In experiments on CrSb2 (Pnnm), the density is 7.25 g/cm³ (loellingite, 80 K).
Task: estimate the r²SCAN+rVV10 result for CrSb2 (Pnnm).
Answer: crystallographic density Dx 7.09 g/cm^3, cohesive energy (E_coh) 3.20 eV per atom and DOS at EF 0.231 per eV per atom

Task: estimate the r²SCAN+rVV10 result for Fr3RbPt2BiSb3 (Pm).
Answer: mean atomic volume 39 Å³ per atom

Q: What does HSE06 give for Sr2MnRuO6 (P2/c) (remark: the magnetic order is undecided)?
A: The total magnetic moment per atom is 0.1 Bohr magnetons per atom.

Task: estimate the r²SCAN+U result for Li3MgNiCrMo2O8 (C222).
Answer: E_form -2.1 eV per atom

Q: What does r²SCAN+U give for tetragonal bismuth cobaltite (P4mm)?
A: The crystallographic density Dx is 7.95 g/cm^3 and the energy above the convex hull of competing phases is 42 meV atom⁻¹.

Q: What does r²SCAN+rVV10 give for CuMnOSe (Pmmn)?
A: The crystallographic density Dx is 6.01 g/cm^3, the energy above the convex hull of competing phases is 61 meV atom⁻¹, the cohesive energy (E_coh) is 4.36 eV per atom and the DOS at EF is 0.39 per eV per atom.

Task: estimate the r2SCAN result for the (130) face of V4AlC4 (I4/m).
Answer: surface energy per unit area 1.6 J/m²

Q: What does r2SCAN give for Ca3ZrO5 (Pm)?
A: The mean atomic volume is 14 Å³ per atom.

Q: What does r²SCAN+U give for NiF (P42/mmc)?
A: The mean atomic volume is 12 Å³ per atom.

Task: estimate the r2SCAN result for BaMg2In2N4 (P4_2/n).
Answer: mean atomic volume 15 Å³ per atom

Task: estimate the r²SCAN+rVV10 result for Cu4(SO4)Se (P2_13).
Answer: crystallographic density Dx 5.05 g/cm^3, energy above the convex hull of competing phases 190 meV atom⁻¹ and cohesive energy (E_coh) 3.98 eV per atom

Q: What does r²SCAN+rVV10 give for Li4InO2 (R-3m)?
A: The mean atomic volume is 11 Å³ per atom.

Task: estimate the HSE06 result for NiCoMnMo4B7N7Se2S6Cl6 (P-3).
Answer: calculated bandgap 1.7 eV

Q: What does r2SCAN give for LaCeAl2O6 (I-42m) (remark: the magnetic order is undecided)?
A: The total magnetic moment per atom is 0.1 Bohr magnetons per atom.

Task: estimate the r2SCAN result for SrTiO (P-1) (no spin).
Answer: crystallographic density Dx 4.84 g/cm^3, cohesive energy (E_coh) 5.03 eV per atom and DOS at EF 0.393 per eV per atom

Q: What does r²SCAN+rVV10 give for the (121) face of CoBr2 (cobalt(II) bromide) (Pnnm)?
A: The surface energy per unit area is 0.3 J/m².

Task: estimate the r2SCAN result for FeAlB4 (P6/mmm).
Answer: crystallographic density Dx 4.26 g/cm^3, cohesive energy (E_coh) 5.57 eV per atom and DOS at EF 0.132 per eV per atom

Task: estimate the r2SCAN result for the (110) surface of half-Heusler TiIrAs (F-43m).
Answer: ionization potential (IP) 4.3 eV

Q: What does r²SCAN+rVV10 give for WCu3As4 (P63/mmc)?
A: The mean atomic volume is 17 Å³ per atom.

Q: What does G0W0 with the Bethe-Salpeter equation (from r²SCAN) give for NaScGe2S6 (C2/c)?
A: The calculated G0W0+BSE optical gap is 2.76 eV, the G0W0-BSE energy of the first direct exciton is 2.76 eV and the calculated binding energy of the exciton associated with the optical gap is 0.26 eV.

Task: estimate the r2SCAN result for La2SiO5 (lanthanum oxyorthosilicate) (C2/c).
Answer: mean atomic volume 15 Å³ per atom

Task: estimate the r2SCAN result for ZrPt3Si (P4/nmm).
Answer: E_form -0.9 eV per atom

Task: estimate the AFQMC on cohesion (with the RPA's size correction) result for ScBeAlC2 (P3m1).
Answer: AFQMC atomization energy per atom 5.75 eV per atom and relative correlation contribution to the cohesive energy 32 %

Q: What does r²SCAN+rVV10 give for Hg2Cd3Se5 (P3121)?
A: The total magnetic moment per atom is 0.0 Bohr magnetons per atom.